Simulation summary

## FeCo7 in Fmmm
r²SCAN results
average DOS within approximately ±0.2 eV of the Fermi level: 0.620 states/eV per atom
spin polarization near the Fermi level: -58.56 %
maximum site-projected spin moment: 2.862 μ_B
energy per atom referenced to the Fm-3m structure: 5.47 meV atom⁻¹